DFT results

tetragonal FePt2Cu [I4/mmm], (112)-oriented surface by DFT-r2SCAN => E_vac − E_F 5.0 eV
monoclinic CuGa3O6 [P21/c] by DFT-r2SCAN => crystallographic density D_x 6.38 g/cc, energy above the convex hull of competing phases 39 meV atom⁻¹, atomisation energy per atom 4.63 eV atom⁻¹
swedenborgite BaCaCo4O7 by r2SCAN+U => volume per atom 14 Å³/atom
rhombohedral K4MgP2 [R-3m] by LAK => volume per atom 36 Å³/atom
orthorhombic Ba2NiAs2 [Cmcm], (010)-oriented surface, no spin by DFT-r2SCAN => surface energy per unit area 0.5 J/m^2
FeCo4Ir [P-6m2] by DFT-r2SCAN => volume per atom 12 Å³/atom
tetragonal ZrMnFe [P-4m2] by PBEsol+DMFT at 600 K with a fixed double counting => magnetic-ion character at the poorer band edge in DMFT, set to 0 if gapless or if a wide band determines the gap 0.00 %
monoclinic NiIn4C2 [P21] by DFT-r2SCAN => magnetization M 0.0 μB/atom